According to RPBE, a germanium dangling bond with two Si back-bonds and one Ge back-bond near the SiO<sub>2</sub>/Si<sub>0.5</sub>Ge<sub>0.5</sub>(001) interface, Si<sub>0.5</sub>Ge<sub>0.5</sub> relaxed (0.9 Å into the Si0.5Ge0.5 from interface 1, total charge 0, reaction: Ge• + HF → Ge-F + H) (remark: one path at one site in one model; the released atom ends up bonded, not free; the products have a lower arrangement; not checked against measurements) has an energy of the final state with respect to the neutral dangling bond plus free HF of 0.49 eV. According to LC-ωPBE, a Si dangling bond (backed by two C and one N) near the interface of nitrided SiO2 on 4H-SiC(11-20) (0.6 Å into the 4H-SiC from interface 1, total charge 0, reaction: Si• + HF → Si-F + H) (remark: one path at one site in one model; the products have a lower arrangement; not checked against measurements) has an energy of the final state with respect to the neutral dangling bond plus free HF of -0.25 eV. According to r²SCAN+rVV10, a Ga dangling bond with two As and one O back-bond near the Al<sub>2</sub>O<sub>3</sub>/cation-terminated In<sub>0.5</sub>Ga<sub>0.5</sub>As(001) interface (0.5 Å into the In0.5Ga0.5As from interface 2, the lower cation-terminated (001) face of In0.5Ga0.5As against Al2O3, total charge 0, reaction: among the atoms of Ga• + HF, a step that breaks In-As, In-F, Al-O and O-H and forms Ga-F, In-H and Al-F) (remark: one path at one site in one model; the products have a lower arrangement; not checked against measurements) has an energy of the final state with respect to the neutral dangling bond plus free HF of -0.36 eV. At the r²SCAN+rVV10 level, a Si dangling bond (backed by three Si, a centre of the Pb family) near the interface of SiO<sub>2</sub>/Si(110) (0.7 Å into the Si from interface 2, total charge 0, reaction: Si• + HF → Si-F + H) (remark: one path at one site in one model; the released atom ends up bonded, not free; an end point may not be fully relaxed; not checked against measurements) shows an energy of the final state with respect to the neutral dangling bond plus free HF of -0.24 eV and a reaction energy from isolated reactants to isolated products of 0.40 eV. According to r2SCAN meta-GGA, a Si3≡Si• dangling bond near the HfO<sub>2</sub>/Si(001) interface (0.6 Å into the Si from interface 1, the upper (001) face of Si against HfO2, total charge 0, reaction: among the atoms of Si• + HF, a step that breaks Si-Si, Hf-F and O-H and forms Si-F, Si-H and O-Hf) (remark: one path at one site in one model; an end point may not be fully relaxed; the path dips below its end; not checked against measurements) has an energy of the final state with respect to the neutral dangling bond plus free HF of -1.07 eV. At the LC-ωPBE level, Si dangling bond with two Si and one O back bonds near the Si(001)/HfSiO<sub>4</sub> interface (0.6 Å into the Si from interface 2, the lower (001) face of Si against HfSiO4, total charge 0, reaction: Si• + HF → Si-F + H) (remark: one path at one site in one model; the released atom ends up bonded, not free; an end point may not be fully relaxed; not checked against measurements) shows an energy of the final state with respect to the neutral dangling bond plus free HF of -0.77 eV and a reaction energy from isolated reactants to isolated products of -0.19 eV. At the HISS level, the •Ga≡N3 defect near the interface of SiO<sub>2</sub> on polar-face Al<sub>0.25</sub>Ga<sub>0.75</sub>N (0.6 Å into the Al0.25Ga0.75N from interface 1, the metal face, (0001), of Al0.25Ga0.75N against SiO2, total charge 0, reaction: Ga• + HF → Ga-F + H) (remark: one path at one site in one model; the released atom ends up bonded, not free; an end point may not be fully relaxed; the path dips below its end; not checked against measurements) shows an energy of the final state with respect to the neutral dangling bond plus free HF of -1.66 eV. At the r²SCAN+rVV10 level, a Ge dangling bond (backed by three Ge) near the interface of GeO2 on Ge(001) (0.9 Å into the Ge from interface 1, total charge 0, reaction: Ge• + HF → Ge-F + H) (remark: one path at one site in one model; may include a change elsewhere in the stack; the end is hardly a minimum; not checked against measurements) shows an energy of the final state with respect to the neutral dangling bond plus free HF of 1.35 eV.